Q: What does DFT (r2SCAN) give for Pb substituting for Ta (site 2 of 2) in Ta3NbC4 [Cmmm] (1 in 12)?
A: The cell length a is 6.383 Å, the b-axis lattice constant is 9.008 Å, the c-axis lattice parameter is 3.180 Å, the average nearest-neighbor distance at the 6-coordinate dopant site is 2.337 Å and the per-atom volume change ΔV/V_0 is 2.564 %.